Task: estimate the r2SCAN+SOC result for In₂AlGaS₄ (Cm).
Answer: calculated E_g^dir 1.691 eV

Task: estimate the WC result for Ba₃Zr₂PbO₉ (P3̄m1).
Answer: calculated E_g^dir 3.116 eV

Q: What does SCAN give for ZnTe (F4̄3m) (ε_[110] = +1.2%, uniaxial)?
A: The calculated E_g^dir is 1.504 eV.
Measurements on unstrained ZnTe (cubic, F-43m) find a band gap of 2.25 eV (300 K).

Q: What does HISS+SOC give for HfPt₃S₈ (P3̄m1) (+3% biaxial strain parallel to (0001))?
A: The calculated E_g^dir is 1.999 eV.